First-principles data

Task: estimate the optB88-vdW//r²SCAN+rVV10 result for the reaction O-H* + Hf(NMe2)4 → O-Hf(NMe2)3* + HNMe2 (Hf(NMe2)4 = tetrakis(dimethylamido)hafnium) at a full inhibitor layer of trimethoxy(propyl)silane (bound by Si(nPr)(OMe)3 + H* → SiC5H13O2* + CH4O; 1.8 per nm²) on TiN(111) capped by 1 ML O in the next-layer N positions, with one in three O bearing H (1.62 nm² supercell) (remark: not checked against measurements; a surface atom is drawn up, over an unknown barrier).
Answer: reaction energy to the adsorbed products, relative to the separated reactants 0.58 eV

Task: estimate the optB88-vdW//rev-vdW-DF2 result for the reaction Ru(acac)2* → Ru(CH3C(O)CC(CH3)O)(acac)* + H* on Ru/Si-terminated CsCl-type RuSi(110) (acac: acetylacetonate) (remark: this method puts whole depositions too far uphill).
Answer: reaction energy E_rxn, non-interacting separate adsorbates 0.23 eV

Q: What does RPBE//rev-vdW-DF2 give for *CH3N → *CH2N + *H over Mo(110) (remark: not checked against measurements)?
A: The reaction energy E_rxn, non-interacting separate adsorbates is -0.05 eV.

Q: What does rev-vdW-DF2 give for cyclo[CH2CH2CH2CHCH]* → cyclo[CH2CH2CHCHCH]* + H* on Ir(111) (remark: not checked against measurements)?
A: The reaction energy E_rxn, non-interacting separate adsorbates is -0.23 eV.

Q: What does rev-vdW-DF2//r²SCAN+rVV10 give for the reaction AlEt3 → AlEt2* + Et* (AlEt3 = triethylaluminium) at a full inhibitor layer of aniline (bound by aniline → C6H6N* + ½ H2; 1.9 per nm²) on bare Ru(0001) (1.57 nm² cell) (remark: not checked against measurements)?
A: The reaction energy to the adsorbed products, relative to the separated reactants is -2.17 eV.

Task: estimate the r²SCAN+rVV10//rev-vdW-DF2 result for the reaction NH3* + F* → NH2* + HF* on W(110) (remark: not checked against measurements).
Answer: reaction energy E_rxn, non-interacting separate adsorbates 0.81 eV

Q: What does ωB97M-V//r²SCAN+rVV10 give for the reaction InCp → In* + C5H5* (InCp = (cyclopentadienyl)indium) on a-Al2O3 (7.2 OH/nm²) (1.11 nm² supercell) (remark: not checked against measurements; one patch of a glass that a learned potential made; other bonds change too; the slab has a lower form)?
A: The reaction energy to the adsorbed products, relative to the separated reactants is -0.11 eV.

Q: What does optB88-vdW//rev-vdW-DF2 give for the reaction Rh(acac)3* → Rh(CH3C(O)CHC(CH2)O)(acac)2* + H* on Si-terminated MnP-type RhSi(011) (axes b < a < c) (acac: acetylacetonate) (remark: this method puts whole depositions too far uphill)?
A: The reaction energy E_rxn, non-interacting separate adsorbates is -2.23 eV.

Task: estimate the r²SCAN+rVV10 result for the reaction O-H* + Ru(EtCp)(NC4H4) → O-Ru(EtCp)* + pyrrole (Ru(EtCp)(NC4H4) = (ethylcyclopentadienyl)(pyrrolyl)ruthenium) on β-Si3N4(0001) with 6.0 OH and 6.0 NH per nm² (1.50 nm² cell) (remark: not checked against measurements; the slab has a lower form).
Answer: reaction energy to the adsorbed products, relative to the separated reactants -0.23 eV, energy of the separated products relative to the separated reactants 0.94 eV and by-product desorption energy 1.17 eV

Task: estimate the optB88-vdW//rev-vdW-DF2 result for the reaction CoCl* + H* → Co* + HCl* on Co/Si-terminated CoSi2(110) (remark: this method puts whole depositions too far uphill).
Answer: reaction energy E_rxn, non-interacting separate adsorbates 0.51 eV

Q: What does optB88-vdW//rev-vdW-DF2 give for AlHBr2(a) → AlBr2(a) + H(a) on Al3Sc(111)-Al/Sc (remark: this method puts whole depositions too far uphill)?
A: The reaction energy E_rxn, non-interacting separate adsorbates is -0.23 eV.

Task: estimate the RPBE//rev-vdW-DF2 result for the cleavage of surface-bound AlH into adsorbed Al and H atoms on the Al-terminated (100) facet of RuAl (remark: this method puts whole depositions too far uphill).
Answer: reaction energy E_rxn, non-interacting separate adsorbates 0.26 eV

Task: estimate the optB88-vdW//rev-vdW-DF2 result for SiBr3CH3(ads) → SiBr3(ads) + CH3(ads) on C54-phase TiSi2(111) with Si termination (remark: not checked against measurements).
Answer: reaction energy E_rxn, non-interacting separate adsorbates -0.24 eV

Q: What does RPBE//rev-vdW-DF2 give for dissociation of adsorbed cyclo[C(CCH3)CHCHCHCH] into cyclo[C(CCH3)CCHCHCH]* and H* on Al/Ni-terminated NiAl(110) (remark: not checked against measurements)?
A: The reaction energy E_rxn, non-interacting separate adsorbates is 0.15 eV.

Task: estimate the optB88-vdW//rev-vdW-DF2 result for the decomposition of adsorbed Al(Me-amd)Cl2 into adsorbed Al(Me-amd)Cl and one chlorine adatom on the Al/Rh-terminated (110) surface of RhAl (Me-amd: N,N'-dimethylacetamidinate) (remark: this method puts whole depositions too far uphill).
Answer: reaction energy E_rxn, non-interacting separate adsorbates -0.12 eV

Q: What does optB88-vdW//rev-vdW-DF2 give for CH2CCH(a) → CH2CC(a) + H(a) on IrAl(110)-Al/Ir (remark: not checked against measurements)?
A: The reaction energy E_rxn, non-interacting separate adsorbates is 0.59 eV.